Within r2SCAN+rVV10, MgPu2Br6 in C2/m is found to have a J$_{s}$ of 0.51 T.